Computed values

According to r²SCAN+rVV10, C14H12ClN5 (P-1) has a mean Bader basin volume (C) of 9.4 Å³, a mean Bader basin volume (H) of 5.3 Å³, a mean Bader basin volume (N) of 17.1 Å³ and a mean Bader basin volume (Cl) of 28.8 Å³.
According to DFT (r2SCAN), Mn3Pd5Sn2 (R-3m) has a magnetic moment of 0.9 μB/atom.
According to DFT (r2SCAN), TiWZn (P4/nmm) has a permittivity at 633 nm (ε1) of 1.5 and a permittivity at 633 nm (ε2) of 33.
At the hybrid DFT (HSE06) level, LaGaTiO5 (C2/c) shows a calculated least direct gap of 4.63 eV and a calculated band gap with spin-orbit coupling of 4.55 eV.